Calculated properties

- cubic Ga1 Li2 Rh1(331) surface (#216): r²SCAN surface energy 1.07 J/m²
- hexagonal Ca5 Cu1 Pb3(10$\bar{1}$2) surface (#193): GGA-PBEsol surface energy 0.63 J/m²
- cubic Cu3 Mn1(221) surface (#221): r²SCAN surface energy 1.64 J/m²
- orthorhombic ordered Cd$_{0.8}$Zn$_{0.2}$O(510) surface (#36): r²SCAN surface energy 0.95 J/m²
- cubic O4 Y2 Zn1(210) surface (#227): r²SCAN surface energy 1.02 J/m²
- X1-Lu$_{2}$SiO$_{5}$(100) surface: r²SCAN surface energy 0.78 J/m²
- rhombohedral Ca1 Sn4 Te5(10$\bar{1}$7) surface (#166): r2SCAN+rVV10 surface energy 0.38 J/m²
- monoclinic ordered NiGe$_{0.75}$Si$_{0.25}$(001) surface (#11), without spin polarization: r²SCAN surface energy 1.53 J/m²
- orthorhombic O7 Sr3 Zr2(100) surface (#63): r²SCAN surface energy 0.88 J/m²
- tetragonal Ag2 As1 Cu1 S4(001) surface (#82): r2SCAN+rVV10 (remark: may be polar) surface energy 1.02 J/m²
- tetragonal As1 Cu1 H1 Tb1(111) surface (#129): r²SCAN surface energy 1.18 J/m²
- cubic Be3 Fe1(100) surface (#221): r²SCAN surface energy 2.78 J/m²
- monoclinic Hg2 Sr5(100) surface (#15): r²SCAN surface energy 0.43 J/m²
- cubic Au1 Ga1 Li2(111) surface (#216): r²SCAN surface energy 0.73 J/m²
- trigonal Se3 Sn2(0001) surface (#164): r2SCAN+rVV10 surface energy 0.17 J/m²
- NaTlS3 (Cmc21), (110) surface: r2SCAN+rVV10 surface energy 0.27 J/m²
- tetragonal Dy1 Ir2 Si2(100) surface (#129): r²SCAN surface energy 1.88 J/m²
- rhombohedral ordered Mg$_{0.5}$Hg$_{0.5}$Te(11$\bar{2}$0) surface (#160): r2SCAN+rVV10 surface energy 0.36 J/m²
- monoclinic As2 Sc5(100) surface (#15): r²SCAN surface energy 1.19 J/m²
- β-GeSe$_{2}$(001) surface (#14): r2SCAN+rVV10 surface energy 0.11 J/m²
- rhombohedral Ba3 Mg1 Si8(11$\bar{2}$0) surface (#155): r²SCAN surface energy 0.65 J/m²
- BeRh2O4 (Pnma), (011) surface: r²SCAN (remark: may be polar) surface energy 1.99 J/m²
- SrBiO2Cl (Cmcm), (010) surface: r2SCAN+rVV10 surface energy 0.48 J/m²
- cubic Al3 Cu1 Nb2(331) surface (#212): r²SCAN surface energy 2.35 J/m²
- defect chalcopyrite HgIn$_{2}$Te$_{4}$(100) surface (#82): r2SCAN+rVV10 surface energy 0.46 J/m²
- LaPd2Al2 (P4/nmm), (110) surface: r²SCAN surface energy 1.38 J/m²
- cubic Hf1 Mo1 Nb2(310) surface (#225): r²SCAN surface energy 2.28 J/m²
- Y5Au2 (C2/c), (310) surface: r²SCAN surface energy 1.21 J/m²
- orthorhombic Mn1 Si2 Zr1(103) surface (#71): GGA-PBEsol surface energy 2.18 J/m²
- monoclinic Ag1 Cd3 Cl8(11$\bar{1}$) surface (#12): r2SCAN+rVV10 surface energy 0.26 J/m²
- trigonal Si3 Y4 Zr1(0001) surface (#162): r²SCAN surface energy 1.17 J/m²
- cubic Sn1 Y1 Zr2(110) surface (#225): r²SCAN (remark: perhaps lowered by a distortion) surface energy 1.06 J/m²